gas-phase reaction Si(SiH3)F3 → SiF3 + SiH3 by a collision-limit estimate on PBE0-D3(BJ) (remark: not checked against measurements) → upper-limit estimate of log10(k_∞ / s⁻¹) at T = 200 °C -18.5, upper-limit estimate of log10(k_∞ / s⁻¹) at T = 300 °C -12.1, upper-limit estimate of log10(k_∞ / s⁻¹) at T = 400 °C -7.6
the aqueous cleavage of the Si-N bond of SiF3-N(SiH3)2 (a cluster model of silicon nitride) by water (helped by ethylenediamine), 3 further explicit waters, etchant at 1 mol/L, associative path by ωB97M-V/SMD//B3LYP-D4 (remark: this method missed its lab check; in ωB97M-V/SMD it lies below a neighboring minimum, so is no barrier from that side) → TS2 free energy vs. free reactants (2 H transfers, 25 °C) 1.3 kJ mol⁻¹
interstitial F in a non-crystalline In-Ga-Zn mixed oxide (In:Ga:Zn = 1:1:2 by moles of metal), at a site where it rests at charge -1 as a fluoride ion, with F bonded to In at 2.15 Å, In at 2.19 Å, Zn at 2.20 Å, In at 2.28 Å, Fermi level at the conduction band minimum, against ½F2 by HSE06 (relaxed in HSE06) (remark: a learned potential made the glass; not checked against measurements; one site in one model) → E^f (q = -1) -2.59 eV
isolated neutral Kr–Cs atom pair, lowest electronic state found, positive when Cs carries the partial positive charge by scalar-relativistic r2SCAN → dipole moment μ at an interatomic distance of 3.5 Å -1.57 D, dipole moment μ at an interatomic distance of 3.75 Å -1.45 D
B-Nb2O5 in C2/c, Ge on Nb's site by r²SCAN → N_unpaired (q = +1) 0.0, N_unpaired (q = 0) 1, N_unpaired (q = -1) 0.0, local magnetic moment on the Ge atom in charge state 0, within its PAW sphere -0.01 μB
surface-hydroxylated m-HfO₂(1̄11) (2.3 OH_t and 2.3 OH_br per nm²), surface Hf atom (bonded to 6 O, and to Cl of the adsorbate; 1.6 Å below the adsorbate-free surface's top heavy atom; one of 2 alike) beside the adsorbed product of the step O-H* + Si(nPr)Cl3 → O-Si(nPr)Cl2* + HCl, surface coverage 0.76 nm⁻² by PBEsol ΔSCF on r2SCAN+rVV10 geometries (remark: its lab check passed, but had no case like this; the product may have lower forms; less sure for a transition metal in a compound) → Hf 4f7/2 CLS relative to the substrate component 0.20 eV
CoSi thermal ALD (CpCo(CO)2 → SiH₄ → H₂) on Co/Si-terminated CoSi(100), doses: 10 Pa for 2 s then 100 Pa for 10 s then 100 Pa for 10 s, with 5 s purges by a mean-field microkinetic model on r2SCAN+rVV10//rev-vdW-DF2 (worse than guessing on published processes) (remark: this model missed its lab check; growth from the precursor alone may be false; the model has no sink for the precursor's carbon, so any that stays limits growth; the slab's lower magnetic state isn't used; self-limited growth, off the film's composition, with solid SiC favoured) → net Co deposition per ALD cycle at 400 °C 0.84 atoms/nm², net Si deposition per ALD cycle at 400 °C 1.7 atoms/nm²
amorphous 2:1:1 indium-gallium-zinc oxide, In atom (with a share of the trapped electrons; neighbours O at 2.14, 2.21, 2.25 and 2.40 Å; nearest metal Ga at 2.89 Å; 1.68 Å from the defect) at an O vacancy (charge 0; the missing O was bonded to 2 In and 1 Ga; nearest metals Ga at 1.6 Å, In at 1.7 Å, In at 2.2 Å, Zn at 3.8 Å and In at 3.9 Å) by HSE06 ΔSCF on r2SCAN geometries (remark: not checked against measurements; a learned potential made the glass) → core-electron binding energy shift ΔCEBE of In 3d from the In mean in the defect-free film 0.04 eV
process CHFI(g) + e⁻ → CHI(g) + F⁺(g) + 2e⁻ by r2SCAN-D4//ωB97X-D3(BJ) (remark: not checked against measurements; a ground state's spin is unsure) → minimum energy thermochemically required for the reaction at 0 K 22.64 eV
near-interface Si dangling-bond defect backed by one Si and two O in SiO₂ on Si(001) (model 2), 0.9 Å into the amorphous SiO2 from interface 1, total charge 0, reaction: Si-H + H′2 → Si-H′ + HH′ by RPBE + transition-state theory with a kT/h prefactor (remark: one path at one site in one model; the same calculation in HSE06 missed its lab check) → base-10 logarithm of the zero-point-corrected forward rate in s⁻¹ at 125 °C -16.1, base-10 logarithm of the zero-point-corrected forward rate in s⁻¹ at 400 °C -4.0, common logarithm of the zero-point-corrected back-reaction rate in s⁻¹ at 125 °C -19.0, common logarithm of the zero-point-corrected back-reaction rate in s⁻¹ at 400 °C -5.7
the 180° domain wall on (21-30) in wurtzite AlN, an IDB* with a kink every 2½ cells, whose step moves those kinks, at -4% biaxial strain across the polar axis by LDA on r2SCAN+rVV10 geometries (remark: not checked against measurements) → γ_DW 365.7 mJ/m², E_a for one-step motion of the whole domain wall, per unit area 301.1 mJ/m²
clean a-Al₂O₃ slab, reacted HF (split into F (on Al) and H (on O)), surface coverage 0.90 nm⁻² by r2SCAN on r2SCAN+rVV10 geometries (remark: one small patch, and a learned potential made the glass; other products may be lower) → change in vacuum level on adsorption (after minus before) 0.25 eV
baddeleyite (ZrO₂), Te on the O site, O site, CN = 3 (Zr), d_avg = 2.09 Å, M = 1 μB (q = +1), 0 μB (q = 0) by DD-r2SCAN + one-dimensional multiphonon theory with HSE06 coupling (remark: it has rearranged away from the named sites; one charge is never the lowest (negative U); other routes probably dominate; such values missed their lab check badly, and real capture can be far faster) → electron-capture cross section of the +1 charge state at 300 K, direct multiphonon process 1.5e-21 cm²
gaseous IrBr(CO)2⁺, doublet, cation of: bromodicarbonyliridium by ωB97X-D3(BJ) → minimum Hirshfeld spin population on a single CO ligand 0.00, maximum Hirshfeld spin on an individual carbonyl ligand 0.04
La substituting for Si in a stack of amorphous SiO₂ sandwiched between Ru(0001) electrodes, with 1.1 nm⁻² of excess O, 2.8 Å from the electrode's outer plane at interface 1, at a site bonded to 4 O, 10.5×10¹³ per cm² by HSE06 (remark: one site in one model; includes another atom's leaving its site; run without spin; only its sign was checked against measurements) → electron barrier shift (positive for an increase in effective work function) 0.34 eV
otherwise clean germanium (001)-(2×1) surface, reaction SiH2* → SiH* + H* (decomposition of an adsorbed fragment; the group's H moves to a surface Ge atom that is bonded to its site) bridging neighbouring atoms of two dimers in one row (Ge and Sn), surface supercell of 2.56 nm² by transition-state theory on HSE06-D3(BJ)//r2SCAN+rVV10 (remark: r2SCAN+rVV10 missed its lab check on barriers; the surface rearranged as it relaxed) → common logarithm of the rate constant in s⁻¹ for going from the path's initial state over the barrier at 300 °C 4.9, common logarithm of the rate constant in s⁻¹ for going from the path's initial state over the barrier at 400 °C 6.2, common logarithm of the rate constant in s⁻¹ for going from the path's initial state over the barrier at 500 °C 7.1
quartz (SiO₂) in #154, Na in an interstitial position, total spin moment of 1 μB in the 0 charge state and 0 μB in the -1 charge state, with a metastable structure in the -1 charge state by HISS (remark: one charge is never the lowest (negative U); this method missed its lab check) → acceptor level (0/−1) above E_v 7.44 eV, acceptor level (0/−1) below E_c 1.53 eV
4H-SiC, Si-on-C antisite defect, 4H polytype, charge +1, spin 1/2, on the quasi-cubic site of C, about C1 symmetry, nucleus: Si with 4 C at 1.88 to 1.90 Å, 4.78 Å from the atom with the most spin by DD-PBE0 on HSE06 geometries → net spin within the atom's Voronoi cell 0.014 electrons
rutile TiO2 with 1 Al for Ti and 1 Sb for Ti in 8 formula units, lowest arrangement found, stress-free, space group Imm2 by r2SCAN+rVV10 (remark: not checked against measurements) → average Ti–ligand bond length 1.950 Å, shortest Ti–ligand distance 1.859 Å, effective number of nearest neighbors around Ti 5.9, greatest distance of any Ti atom from its ideal site 0.14 Å, average Sb–ligand bond length 1.977 Å, shortest Sb–ligand distance 1.976 Å
5-layer stack of MoS2 in AbA BcB CaC AbA BaB stacking, stacking written from the bottom layer up, anion sites capitalized by LDA (remark: not checked against measurements) → difference in mean electrostatic potential at the atomic sites (layer 2 minus layer 1, counted from the bottom) -68.4 mV, difference in mean electrostatic potential at the atomic sites (layer 3 minus layer 2, counted from the bottom) -83.0 mV, difference in mean electrostatic potential at the atomic sites (layer 4 minus layer 3, counted from the bottom) -83.3 mV, difference in mean electrostatic potential at the atomic sites (layer 5 minus layer 4, counted from the bottom) -15.4 mV
hydrogen interstitial in a-InGaZnO₄, per-site values, averaged by HISS (remark: a learned potential made the glass; not checked against measurements) → energy below the CB edge at which the +1 and -1 charge states have equal formation energies (only the hydride counted for -1) -0.56 eV
InSb-I, As in an interstitial position by HSE06 (remark: a lower state may be missing; this method missed its lab check) → most positive stable charge 1 e, lower limit of the stable charge states 0.00 e
clean (110) surface of NiAl, Si atom (in Cl5Si2; bonded to 2 Cl and Si, and to Ni of the surface) of reacted Si2Cl6 (split into Cl5Si2 (on Ni) and Cl (on Al and Ni)), surface coverage 1.08 nm⁻² by PBEsol ΔSCF on r2SCAN+rVV10 geometries (remark: not checked against measurements; other products may be lower) → E_B(Si 2p3/2) + Φ(adsorbate-free surface) − E_B(Si 2p3/2, Si bonded to 3 Cl and Si in Si₂Cl₆ gas) -3.23 eV
aqueous [ZnF3(H2O)2]⁻, trigonal bipyramidal, singlet by B3LYP-D4/C-PCM with no outer waters → highest normal-mode frequency (harmonic) 3836 cm-1